First-principles data

Crystal	Space group	Theory	Result	lab value
Ti3CrFe4S8	#164	DFT (PBE)	ρ_calc 4.823 g/cc; average nearest-neighbor distance ⟨dNN⟩ 2.427 angstrom; cell length a 6.695 angstrom; lattice constant c 5.991 angstrom; average distance between Ti and its 6 nearest neighbours 2.464 angstrom; average distance between Cr and its 6 nearest neighbours 2.426 angstrom	-
BTaO4	I41/amd	DFT (PBEsol)	ρ_calc 8.004 g/cc; average nearest-neighbor distance ⟨dNN⟩ 1.566 angstrom; cell length a 6.221 angstrom; lattice constant c 5.484 angstrom; average distance between Ta and its 8 nearest neighbours 2.069 angstrom	density = 7.86 g/cm³ (behierite), a = 6.213, c = 5.486 Å (zircon type)
LiCuTi4S8	#216	DFT (PBE)	ρ_calc 3.363 g/cc; average nearest-neighbor distance ⟨dNN⟩ 2.336 angstrom; cell length a 10.08 angstrom; average distance between Li and its 4 nearest neighbours 2.312 angstrom; average distance between Cu and its 4 nearest neighbours 2.271 angstrom	-
YFeNi3Pt	#187	DFT (PBEsol)	ρ_calc 9.968 g/cc; average nearest-neighbor distance ⟨dNN⟩ 2.504 angstrom; cell length a 4.952 angstrom; lattice constant c 4.047 angstrom; average distance between Ni and its 6 nearest neighbours 2.453 angstrom; average distance between Pt and its 6 nearest neighbours 2.502 angstrom	-
zirconium titanate	#109	DFT (PBEsol)	ρ_calc 4.875 g/cc; average nearest-neighbor distance ⟨dNN⟩ 1.965 angstrom; cell length a 6.684 angstrom; lattice constant c 6.193 angstrom; average distance between Zr and its 6 nearest neighbours 2.084 angstrom	ZrTiO4 (orthorhombic, Pbcn): density = 5.15 g/cm³ (theoretical density from unit cell)
V3NbO10	Amm2	DFT (PBE)	ρ_calc 3.170 g/cc; average nearest-neighbor distance ⟨dNN⟩ 1.722 angstrom; cell length a 6.887 angstrom; length of lattice vector b 6.913 angstrom; lattice constant c 8.928 angstrom; average distance between V and its 5 nearest neighbours 1.837 angstrom	-
Ca4MgPb3Ge4	#215	DFT (PBE)	ρ_calc 5.111 g/cc; average nearest-neighbor distance ⟨dNN⟩ 3.042 angstrom; cell length a 7.089 angstrom; average distance between Mg and its 4 nearest neighbours 2.986 angstrom; average distance between Pb and its 4 nearest neighbours 3.099 angstrom	-
K2SeS2	#36	DFT (PBEsol)	ρ_calc 2.770 g/cc; average nearest-neighbor distance ⟨dNN⟩ 2.633 angstrom; cell length a 7.230 angstrom; length of lattice vector b 10.05 angstrom; lattice constant c 7.301 angstrom; average distance between each S atom and its closest neighbour 2.258 angstrom	-
Ca3Ag3As2P	#189	DFT (PBEsol)	ρ_calc 5.723 g/cc; average nearest-neighbor distance ⟨dNN⟩ 2.774 angstrom; cell length a 7.054 angstrom; lattice constant c 4.206 angstrom; average distance between As and its 9 nearest neighbours 2.906 angstrom; average distance between P and its 9 nearest neighbours 2.772 angstrom	-
CdTl3InAs4Se	R3m	DFT (PBE)	ρ_calc 6.483 g/cc; average nearest-neighbor distance ⟨dNN⟩ 2.707 angstrom; cell length a 4.456 angstrom; lattice constant c 54.48 angstrom; average distance between In and its 4 nearest neighbours 2.704 angstrom; average distance between Tl and its 4 nearest neighbours 2.739 angstrom	-
AlInN2	#115	DFT (PBEsol)	ρ_calc 5.520 g/cc; average nearest-neighbor distance ⟨dNN⟩ 1.975 angstrom; average distance between Al and its 4 nearest neighbours 1.920 angstrom; average distance between In and its 4 nearest neighbours 2.140 angstrom	-
BaEu3O4	Pm-3m	DFT (PBE)	ρ_calc 7.706 g/cc; average nearest-neighbor distance ⟨dNN⟩ 2.606 angstrom; cell length a 5.213 angstrom; average distance between Eu and its 6 nearest neighbours 2.606 angstrom; average distance between Ba and its 6 nearest neighbours 2.606 angstrom	-
GeC2Si5	Amm2	DFT (PBEsol)	ρ_calc 3.331 g/cc; average nearest-neighbor distance ⟨dNN⟩ 2.050 angstrom; cell length a 3.343 angstrom; length of lattice vector b 6.953 angstrom; lattice constant c 10.17 angstrom; average distance between Ge and its 4 nearest neighbours 2.323 angstrom	-
LaSc	#123	DFT (PBEsol)	ρ_calc 5.302 g/cc; average nearest-neighbor distance ⟨dNN⟩ 3.375 angstrom; average distance between La and its 12 nearest neighbours 3.454 angstrom; average distance between Sc and its 12 nearest neighbours 3.454 angstrom	-
CrMoO6	P4cc	DFT (PBEsol)	ρ_calc 4.016 g/cc; average nearest-neighbor distance ⟨dNN⟩ 1.713 angstrom; cell length a 4.897 angstrom; lattice constant c 8.414 angstrom; average distance between Cr and its 5 nearest neighbours 1.743 angstrom	-
Cu2AlGaSe4	#82	DFT (PBE)	ρ_calc 4.993 g/cc; average nearest-neighbor distance ⟨dNN⟩ 2.438 angstrom; cell length a 5.660 angstrom; lattice constant c 11.21 angstrom; average distance between Al and its 4 nearest neighbours 2.434 angstrom; average distance between Ga and its 4 nearest neighbours 2.467 angstrom	-
Bi2Sb2SeS3Te2	#6	PBE+D3(BJ)	ρ_calc 6.574 g/cc; average nearest-neighbor distance ⟨dNN⟩ 2.801 angstrom; cell length a 7.101 angstrom; length of lattice vector b 4.099 angstrom; lattice constant c 9.762 angstrom; lattice parameter β (conventional cell) 104.0 deg	-
InGaAl2O6	#146	DFT (PBEsol)	ρ_calc 5.654 g/cc; average nearest-neighbor distance ⟨dNN⟩ 1.922 angstrom; cell length a 5.035 angstrom; lattice constant c 13.43 angstrom; average distance between In and its 6 nearest neighbours 2.172 angstrom; average distance between Ga and its 6 nearest neighbours 2.009 angstrom	-
In9Ga3Se9Te2S	#157	PBE+D3(BJ)	ρ_calc 5.385 g/cc; average nearest-neighbor distance ⟨dNN⟩ 2.618 angstrom; cell length a 6.925 angstrom; lattice constant c 16.64 angstrom; average distance between S and its 3 nearest neighbours 2.518 angstrom; average distance between Te and its 3 nearest neighbours 2.810 angstrom	-
Sc3AlN4	#215	DFT (PBEsol)	ρ_calc 3.426 g/cc; average nearest-neighbor distance ⟨dNN⟩ 1.996 angstrom; cell length a 4.727 angstrom; average distance between Al and its 4 nearest neighbours 1.943 angstrom; average distance between Sc and its 4 nearest neighbours 2.084 angstrom	-
AgAu	#123	DFT-LDA	ρ_calc 15.52 g/cc; average nearest-neighbor distance ⟨dNN⟩ 2.826 angstrom; average distance between Ag and its 12 nearest neighbours 2.847 angstrom; average distance between Au and its 12 nearest neighbours 2.847 angstrom	-
WMo3S8	#25	rev-vdW-DF2	ρ_calc 5.635 g/cc; average nearest-neighbor distance ⟨dNN⟩ 2.410 angstrom; cell length a 3.168 angstrom; length of lattice vector b 12.34 angstrom; lattice constant c 5.488 angstrom; average distance between S and its 3 nearest neighbours 2.411 angstrom	-
AgPt	#123	DFT (PBEsol)	ρ_calc 16.01 g/cc; average nearest-neighbor distance ⟨dNN⟩ 2.750 angstrom; average distance between Pt and its 12 nearest neighbours 2.814 angstrom; average distance between Ag and its 12 nearest neighbours 2.814 angstrom	-
In2GaAlAs4	#25	DFT-LDA	ρ_calc 5.249 g/cc; average nearest-neighbor distance ⟨dNN⟩ 2.490 angstrom; cell length a 4.121 angstrom; length of lattice vector b 8.243 angstrom; lattice constant c 5.830 angstrom; average distance between As and its 4 nearest neighbours 2.526 angstrom	-